Relaxed structures from a DFT study of SiH3SiH2 adsorbed on Si-terminated C54-TiSi2(111) precovered with 5.9 I per nm²

They can include metastable forms and reference structures, such as a clean host or a free molecule. Learned potentials proposed many of the starting structures, and made any amorphous part.

A slab (H5I8Si50Ti24), relaxed in rev-vdW-DF2 with the first 30 atoms held:
87
Lattice="11.8869 0 0 -3.2621 11.4608 0 0 0 25" pbc="T T F"
Si 0.07 2.651 6
Si 6.014 2.651 6
Si 2.945 6.471 6
Si 8.889 6.471 6
Si -0.123 10.292 6
Si 5.82 10.292 6
Si 3.042 1.896 6.934
Si 8.986 1.896 6.934
Si -0.026 5.716 6.934
Si 5.917 5.716 6.934
Si 2.849 9.536 6.934
Si 8.792 9.536 6.934
Ti 5.072 0.384 7.256
Ti 11.016 0.384 7.256
Ti 2.004 4.204 7.256
Ti 7.947 4.204 7.256
Ti -1.065 8.024 7.256
Ti 4.879 8.024 7.256
Ti -0.968 3.448 8.19
Ti 4.975 3.448 8.19
Ti 1.907 7.269 8.19
Ti 7.85 7.269 8.19
Ti -1.162 11.089 8.19
Ti 4.782 11.089 8.19
Si 1.062 1.936 8.512
Si 7.005 1.936 8.512
Si 3.937 5.757 8.512
Si 9.88 5.757 8.512
Si 0.868 9.577 8.512
Si 6.812 9.577 8.512
Si 3.944 1.206 9.442
Si 9.93 1.228 9.437
Si 6.856 5.033 9.432
Si 0.896 5.052 9.429
Si -2.15 8.87 9.436
Si 3.787 8.851 9.449
Si 2.88 3.481 9.719
Si 8.861 3.461 9.715
Si -0.157 7.296 9.734
Si 5.768 7.284 9.713
Si 2.693 11.093 9.701
Si 8.672 11.111 9.72
Si 5.919 2.696 10.479
Si 8.805 6.547 10.504
Si 5.781 10.391 10.535
Si -0.024 2.682 10.569
Si 2.866 6.475 10.646
Si -0.215 10.32 10.6
Ti 7.928 1.161 11.072
Ti -1.087 4.961 11.104
Ti 4.926 4.953 11.081
Ti 1.812 8.771 11.091
Ti 7.751 8.805 11.096
Ti 1.99 1.151 11.155
Ti 10.916 0.457 11.931
Ti 4.997 0.326 11.978
Ti 1.945 4.25 11.988
Ti 7.867 4.219 11.974
Ti 4.745 7.916 11.997
Ti -1.159 8.132 11.983
Si 9.82 2.7 12.145
Si 0.765 6.502 12.142
Si 3.913 2.667 12.22
Si 6.807 6.51 12.233
Si 3.718 10.265 12.222
Si -2.313 10.364 12.159
Si 6.243 2.441 12.815
Si 9.155 6.253 12.848
Si 6.066 9.942 12.89
Si 0.127 2.802 13.104
Si -0.206 10.585 13.174
Si 2.752 6.908 13.268
H 11.263 0.471 13.897
I 3.257 3.818 14.562
Si 6.687 11.443 14.583
I 5.852 7.355 14.718
I 2.821 11.131 14.681
H 8.991 1.105 14.769
I -1.652 7.451 14.831
I 7.463 3.663 14.853
I -0.418 3.133 15.621
I -0.929 11.195 15.575
I 2.104 7.326 15.709
H 8.129 9.263 16.461
Si 7.234 10.435 16.638
H 5.919 10.002 17.201
H 7.845 11.459 17.535

A slab (H5I8Si50Ti24), relaxed in rev-vdW-DF2 with the first 30 atoms held:
87
Lattice="11.8869 0 0 -3.2621 11.4608 0 0 0 25" pbc="T T F"
Si 0.07 2.651 6
Si 6.014 2.651 6
Si 2.945 6.471 6
Si 8.889 6.471 6
Si -0.123 10.292 6
Si 5.82 10.292 6
Si 3.042 1.896 6.934
Si 8.986 1.896 6.934
Si -0.026 5.716 6.934
Si 5.917 5.716 6.934
Si 2.849 9.536 6.934
Si 8.792 9.536 6.934
Ti 5.072 0.384 7.256
Ti 11.016 0.384 7.256
Ti 2.004 4.204 7.256
Ti 7.947 4.204 7.256
Ti -1.065 8.024 7.256
Ti 4.879 8.024 7.256
Ti -0.968 3.448 8.19
Ti 4.975 3.448 8.19
Ti 1.907 7.269 8.19
Ti 7.85 7.269 8.19
Ti -1.162 11.089 8.19
Ti 4.782 11.089 8.19
Si 1.062 1.936 8.512
Si 7.005 1.936 8.512
Si 3.937 5.757 8.512
Si 9.88 5.757 8.512
Si 0.868 9.577 8.512
Si 6.812 9.577 8.512
Si 3.971 1.208 9.43
Si 9.916 1.216 9.444
Si 0.913 5.035 9.44
Si 6.852 5.05 9.438
Si 3.781 8.849 9.431
Si -2.18 8.858 9.425
Si 2.924 3.444 9.719
Si 8.834 3.484 9.714
Si -0.192 7.294 9.708
Si 5.796 7.281 9.717
Si 2.69 11.101 9.71
Si 8.678 11.103 9.724
Si 0.021 2.736 10.521
Si 2.86 6.532 10.495
Si 5.709 10.364 10.5
Si 5.923 2.715 10.572
Si 8.813 6.497 10.646
Si -0.215 10.274 10.632
Ti 2 1.125 11.099
Ti 7.941 1.179 11.138
Ti -1.047 4.982 11.073
Ti 4.843 4.968 11.082
Ti 1.844 8.778 11.086
Ti 7.7 8.787 11.088
Ti 4.942 0.31 11.981
Ti 10.928 0.407 11.963
Ti 1.968 4.193 11.981
Ti 7.922 4.257 11.994
Ti -1.157 8.023 11.977
Ti 4.789 8.045 11.961
Si 9.901 2.683 12.13
Si -2.303 10.274 12.141
Si 3.937 2.646 12.164
Si 0.841 6.488 12.205
Si 6.748 6.476 12.15
Si 3.714 10.333 12.212
Si 3.201 6.245 12.835
Si 0.395 2.362 12.858
Si 6.047 10.083 12.851
Si 6.281 2.347 12.973
Si 8.748 7.014 13.247
Si -0.289 10.68 13.239
I 9.437 4.025 14.472
I 0.124 7.564 14.577
I 2.792 11.224 14.716
H 6.313 4.976 14.834
I 7.09 11.366 14.838
I 1.48 3.628 14.858
I 4.319 7.442 14.852
Si 5.969 3.537 15.032
H 4.479 3.454 15.216
I 8.197 7.511 15.699
I -0.933 11.168 15.676
H 8.155 1.751 16.649
Si 7.02 2.665 16.957
H 5.981 1.913 17.726
H 7.515 3.805 17.789

A slab (H5I8Si50Ti24), relaxed in rev-vdW-DF2 with the first 30 atoms held:
87
Lattice="11.8869 0 0 -3.2621 11.4608 0 0 0 25" pbc="T T F"
Si 0.07 2.651 6
Si 6.014 2.651 6
Si 2.945 6.471 6
Si 8.889 6.471 6
Si -0.123 10.292 6
Si 5.82 10.292 6
Si 3.042 1.896 6.934
Si 8.986 1.896 6.934
Si -0.026 5.716 6.934
Si 5.917 5.716 6.934
Si 2.849 9.536 6.934
Si 8.792 9.536 6.934
Ti 5.072 0.384 7.256
Ti 11.016 0.384 7.256
Ti 2.004 4.204 7.256
Ti 7.947 4.204 7.256
Ti -1.065 8.024 7.256
Ti 4.879 8.024 7.256
Ti -0.968 3.448 8.19
Ti 4.975 3.448 8.19
Ti 1.907 7.269 8.19
Ti 7.85 7.269 8.19
Ti -1.162 11.089 8.19
Ti 4.782 11.089 8.19
Si 1.062 1.936 8.512
Si 7.005 1.936 8.512
Si 3.937 5.757 8.512
Si 9.88 5.757 8.512
Si 0.868 9.577 8.512
Si 6.812 9.577 8.512
Si 3.956 1.197 9.437
Si 9.933 1.23 9.438
Si 0.877 5.031 9.441
Si 6.861 5.041 9.437
Si -2.168 8.87 9.436
Si 3.81 8.861 9.445
Si 2.887 3.456 9.704
Si 8.859 3.471 9.727
Si -0.181 7.301 9.722
Si 5.802 7.287 9.709
Si 2.69 11.092 9.706
Si 8.671 11.11 9.733
Si 5.927 2.725 10.5
Si 2.862 6.518 10.483
Si -0.027 2.686 10.584
Si 8.793 6.5 10.57
Si -0.197 10.299 10.646
Si 5.775 10.379 10.566
Ti 1.994 1.137 11.105
Ti 7.927 1.171 11.076
Ti 4.867 4.98 11.065
Ti 1.86 8.769 11.073
Ti 7.746 8.778 11.124
Ti -1.077 4.975 11.159
Ti 4.956 0.287 12.002
Ti 10.931 0.493 11.952
Ti 1.939 4.156 11.97
Ti 7.812 4.261 11.966
Ti 4.795 8.016 11.966
Ti -1.124 8.072 11.985
Si 9.765 2.732 12.141
Si 6.78 6.527 12.142
Si 3.933 2.642 12.239
Si 0.855 6.488 12.204
Si -2.313 10.32 12.162
Si 3.732 10.304 12.227
Si 6.271 2.33 12.834
Si 3.189 6.254 12.824
Si 6.106 9.977 12.935
Si 0.012 2.924 13.137
Si 8.989 6.552 13.107
Si -0.318 10.748 13.249
H 11.207 0.594 13.946
I 0.257 7.682 14.54
Si 9.885 0.077 14.6
H 8.88 1.175 14.654
I 3.05 3.52 14.67
I 2.723 11.097 14.724
I 7.161 3.731 14.793
I 4.497 7.417 14.857
I -0.673 3.368 15.586
I 8.572 6.931 15.632
I -1.121 11.188 15.649
Si 7.025 10.788 16.794
H 7.821 9.538 16.851
H 5.646 10.548 17.323
H 10.934 0.424 17.568

A slab (H5I8Si50Ti24), relaxed in rev-vdW-DF2 with the first 30 atoms held:
87
Lattice="11.8869 0 0 -3.2621 11.4608 0 0 0 25" pbc="T T F"
Si 0.07 2.651 6
Si 6.014 2.651 6
Si 2.945 6.471 6
Si 8.889 6.471 6
Si -0.123 10.292 6
Si 5.82 10.292 6
Si 3.042 1.896 6.934
Si 8.986 1.896 6.934
Si -0.026 5.716 6.934
Si 5.917 5.716 6.934
Si 2.849 9.536 6.934
Si 8.792 9.536 6.934
Ti 5.072 0.384 7.256
Ti 11.016 0.384 7.256
Ti 2.004 4.204 7.256
Ti 7.947 4.204 7.256
Ti -1.065 8.024 7.256
Ti 4.879 8.024 7.256
Ti -0.968 3.448 8.19
Ti 4.975 3.448 8.19
Ti 1.907 7.269 8.19
Ti 7.85 7.269 8.19
Ti -1.162 11.089 8.19
Ti 4.782 11.089 8.19
Si 1.062 1.936 8.512
Si 7.005 1.936 8.512
Si 3.937 5.757 8.512
Si 9.88 5.757 8.512
Si 0.868 9.577 8.512
Si 6.812 9.577 8.512
Si 3.98 1.226 9.435
Si 9.895 1.192 9.431
Si 0.922 5.037 9.438
Si 6.822 5.033 9.434
Si -2.152 8.848 9.436
Si 3.777 8.879 9.432
Si 2.917 3.468 9.718
Si 8.832 3.454 9.704
Si -0.15 7.272 9.709
Si 5.763 7.307 9.735
Si 2.716 11.12 9.733
Si 8.634 11.094 9.71
Si -0.036 2.701 10.487
Si 8.815 6.523 10.484
Si -0.213 10.38 10.511
Si 5.919 2.67 10.595
Si 2.866 6.549 10.596
Si 5.753 10.294 10.65
Ti 7.943 1.128 11.095
Ti 1.977 1.17 11.08
Ti -1.069 4.968 11.07
Ti 1.767 8.811 11.069
Ti 7.8 8.766 11.084
Ti 4.874 4.972 11.163
Ti 10.9 0.298 11.994
Ti 4.969 0.486 11.988
Ti 7.863 4.141 11.969
Ti 1.866 4.232 11.959
Ti -1.109 8.012 11.983
Ti 4.856 8.097 12.033
Si 3.828 2.713 12.125
Si 0.878 6.519 12.133
Si 3.639 10.323 12.13
Si 9.862 2.645 12.238
Si 6.814 6.468 12.183
Si -2.201 10.309 12.248
Si 0.295 2.391 12.83
Si 9.147 6.222 12.816
Si 0.168 10.039 12.846
Si 3.27 6.153 12.99
Si 5.926 2.951 13.169
Si 5.618 10.793 13.257
I 6.306 7.711 14.542
I 8.991 3.539 14.675
I -3.139 11.136 14.702
I 1.305 3.733 14.85
H 3.286 8.858 14.766
I 1.089 11.385 14.83
I -1.532 7.41 14.864
Si 2.836 7.446 14.955
H 1.334 7.475 14.977
I 5.265 3.569 15.593
I 4.978 11.236 15.699
Si 3.46 6.709 17.107
H 4.925 6.609 17.347
H 2.801 5.404 17.406
H 2.885 7.753 18.015

A slab (H5I8Si50Ti24), relaxed in rev-vdW-DF2 with the first 30 atoms held:
87
Lattice="11.8869 0 0 -3.2621 11.4608 0 0 0 25" pbc="T T F"
Si 0.07 2.651 6
Si 6.014 2.651 6
Si 2.945 6.471 6
Si 8.889 6.471 6
Si -0.123 10.292 6
Si 5.82 10.292 6
Si 3.042 1.896 6.934
Si 8.986 1.896 6.934
Si -0.026 5.716 6.934
Si 5.917 5.716 6.934
Si 2.849 9.536 6.934
Si 8.792 9.536 6.934
Ti 5.072 0.384 7.256
Ti 11.016 0.384 7.256
Ti 2.004 4.204 7.256
Ti 7.947 4.204 7.256
Ti -1.065 8.024 7.256
Ti 4.879 8.024 7.256
Ti -0.968 3.448 8.19
Ti 4.975 3.448 8.19
Ti 1.907 7.269 8.19
Ti 7.85 7.269 8.19
Ti -1.162 11.089 8.19
Ti 4.782 11.089 8.19
Si 1.062 1.936 8.512
Si 7.005 1.936 8.512
Si 3.937 5.757 8.512
Si 9.88 5.757 8.512
Si 0.868 9.577 8.512
Si 6.812 9.577 8.512
Si 3.96 1.199 9.438
Si 9.926 1.233 9.433
Si 0.875 5.032 9.444
Si 6.864 5.04 9.438
Si -2.169 8.867 9.432
Si 3.802 8.86 9.438
Si 2.888 3.457 9.702
Si 8.864 3.474 9.738
Si -0.181 7.305 9.723
Si 5.8 7.284 9.705
Si 2.693 11.095 9.707
Si 8.662 11.113 9.728
Si 5.936 2.728 10.507
Si 2.861 6.519 10.481
Si 5.768 10.367 10.543
Si -0.032 2.685 10.581
Si 8.796 6.498 10.584
Si -0.192 10.3 10.657
Ti 1.994 1.145 11.097
Ti 7.94 1.162 11.091
Ti 4.868 4.986 11.064
Ti 1.863 8.767 11.08
Ti 7.742 8.776 11.102
Ti -1.075 4.969 11.174
Ti 4.795 8.027 11.95
Ti 4.947 0.295 11.997
Ti 10.934 0.489 11.965
Ti 1.944 4.16 11.971
Ti 7.811 4.266 11.969
Ti -1.133 8.059 11.989
Si -2.284 10.32 12.127
Si 3.936 2.647 12.233
Si 9.753 2.722 12.18
Si 0.858 6.49 12.205
Si 6.783 6.54 12.151
Si 3.721 10.315 12.228
Si 6.279 2.32 12.844
Si 3.189 6.268 12.822
Si 6.054 10.047 12.894
Si 0.03 2.885 13.127
Si 8.978 6.571 13.141
Si -0.331 10.808 13.273
H 11.367 0.57 13.919
I 0.264 7.719 14.535
I 3.059 3.567 14.665
Si 7.301 10.911 14.658
I 2.789 11.126 14.712
I 7.15 3.74 14.791
I 4.515 7.43 14.844
H 8.244 9.787 14.918
I -0.659 3.365 15.566
I 8.593 6.895 15.694
I -0.995 11.284 15.703
H 8.575 1.297 16.413
Si 9.521 0.174 16.637
H 5.517 10.427 17.118
H 10.575 0.53 17.63

A slab (I8Si48Ti24), relaxed in rev-vdW-DF2 with the first 30 atoms held:
80
Lattice="11.8869 0 0 -3.2621 11.4608 0 0 0 25" pbc="T T F"
Si 0.07 2.651 6
Si 6.014 2.651 6
Si 2.945 6.471 6
Si 8.889 6.471 6
Si -0.123 10.292 6
Si 5.82 10.292 6
Si 3.042 1.896 6.934
Si 8.986 1.896 6.934
Si -0.026 5.716 6.934
Si 5.917 5.716 6.934
Si 2.849 9.536 6.934
Si 8.792 9.536 6.934
Ti 5.072 0.384 7.256
Ti 11.016 0.384 7.256
Ti 2.004 4.204 7.256
Ti 7.947 4.204 7.256
Ti -1.065 8.024 7.256
Ti 4.879 8.024 7.256
Ti -0.968 3.448 8.19
Ti 4.975 3.448 8.19
Ti 1.907 7.269 8.19
Ti 7.85 7.269 8.19
Ti -1.162 11.089 8.19
Ti 4.782 11.089 8.19
Si 1.062 1.936 8.512
Si 7.005 1.936 8.512
Si 3.937 5.757 8.512
Si 9.88 5.757 8.512
Si 0.868 9.577 8.512
Si 6.812 9.577 8.512
Si 3.945 1.207 9.447
Si 9.936 1.216 9.442
Si 6.859 5.036 9.441
Si 0.899 5.052 9.432
Si -2.148 8.87 9.44
Si 3.79 8.852 9.458
Si 2.882 3.481 9.729
Si 8.862 3.456 9.716
Si -0.157 7.294 9.736
Si 5.77 7.283 9.71
Si 2.694 11.096 9.717
Si 8.67 11.104 9.706
Si 5.919 2.697 10.48
Si 8.816 6.563 10.517
Si 5.73 10.333 10.501
Si -0.028 2.69 10.569
Si 2.87 6.479 10.646
Si -0.225 10.319 10.603
Ti 7.939 1.15 11.087
Ti -1.08 4.963 11.103
Ti 4.928 4.965 11.106
Ti 1.81 8.776 11.105
Ti 7.753 8.823 11.083
Ti 1.985 1.155 11.164
Ti 10.89 0.441 11.862
Ti 4.979 0.343 11.98
Ti 1.902 4.223 12.004
Ti 7.876 4.219 11.979
Ti 4.774 7.965 11.982
Ti -1.168 8.128 11.986
Si 3.898 2.679 12.239
Si 9.84 2.691 12.153
Si 0.783 6.51 12.155
Si 6.823 6.53 12.238
Si -2.321 10.381 12.19
Si 3.676 10.277 12.289
Si 6.227 2.466 12.821
Si 9.186 6.209 12.857
Si 6.01 10.207 12.854
Si 0.164 2.604 13.116
Si -0.19 10.556 13.184
Si 2.818 6.87 13.251
I 3.211 3.801 14.59
I 5.991 7.6 14.689
I 2.847 11.18 14.691
I -1.654 7.438 14.826
I 7.495 3.636 14.851
I -0.42 2.568 15.603
I -0.855 11.047 15.611
I 2.175 7.34 15.682
